Calculated properties

crystal, space group, functional, result
MgGaAl14, Amm2, r²SCAN, product of resistivity and electron mean free path along the least favourable axis 7.64 ×10⁻¹⁶ Ω m²
Ba2Au6Ga, P-3m1, r²SCAN, calculated bandgap 0.00 eV
RbMnAuCl6, C2, HSE, calculated bandgap 2.02 eV
Ba2Zn4Sn3Bi, P-4m2, r²SCAN, shear modulus 26.3 GPa; modulus of elasticity in tension 67.0 GPa; Poisson's ratio 0.27; crystal density 6.93 g/cc; bulk modulus 49.2 GPa; universal elastic anisotropy index 0.34